Computed values

Heusler Fe$_{2}$VSi, spin polarisation off by r²SCAN => crystal density 7.35 g/cm3, crystal binding energy relative to isolated atoms 4.93 eV per atom, electronic density of states at the Fermi level N(E$_{F}$) 1.828 per eV per atom
MgNiGe$_{2}$O$_{6}$ (space group C2/c, No. 15) by PBEsol+DMFT at 600 K, paramagnetic => largest instantaneous local magnetic moment along one axis from DMFT 1.91 μB, largest dynamically screened local magnetic moment along a single axis in the paramagnetic phase (DMFT) 1.9 μB, E$_{g}$ (DMFT, paramagnetic) 3.7 eV
CaBeO2 (space group P3121) by HSE => calculated minimum direct band gap 7.08 eV
Si$_{7}$H$_{10}$ (space group R3, No. 146) by r²SCAN => magnetic moment 0.00 μ_B/atom
NiBe2B2 (space group Pmmn) by GGA-PBE => crystal density 3.86 g/cm3, crystal binding energy relative to isolated atoms 4.82 eV per atom, electronic density of states at the Fermi level N(E$_{F}$) 0.25 per eV per atom
YCo$_{3}$H$_{2}$ (space group R-3m, No. 166) by r²SCAN => site magnetic moment (max.) 1.85 μB, saturation magnetization 0.65 T, magnitude of the spin polarization at the Fermi level 40 %
LiVO$_{3}$ (space group C2/c, No. 15) by r²SCAN => heat of formation -2.47 eV per atom
La$_{3}$LuHf$_{4}$O$_{14}$ (space group R-3m, No. 166) by r2SCANh => heat of formation -3.85 eV per atom
ZrTlB (space group P-6m2) by r²SCAN => mean atomic volume 17.5 Å³/atom
CmPt (space group Pm-3m, No. 221) by r²SCAN => mean atomic volume 22.2 Å³/atom
SrZn$_{2}$As$_{2}$ (space group P-3m1, No. 164), start: HSE06 by GW (G0W0 from HSE06) => calculated energy gap 1.56 eV
K$_{3}$U$_{4}$O$_{12}$ (space group R-3m, No. 166) by r2SCAN+U => magnetic moment 0.00 μ_B/atom
MgMn2Te3 (space group P4/nmm) by r2SCAN+rVV10 => mean atomic volume 30.1 Å³/atom
Be5(BF4)2F8 (space group P-4) by r²SCAN => mean atomic volume 19.2 Å³/atom
NO (space group P2$_{1}$/m, No. 11) by HSE => calculated energy gap 1.29 eV
CaLuRh$_{3}$Si (space group R3m, No. 160), spin polarisation off by r²SCAN => crystal density 9.08 g/cm3, crystal binding energy relative to isolated atoms 5.45 eV per atom, electronic density of states at the Fermi level N(E$_{F}$) 0.41 per eV per atom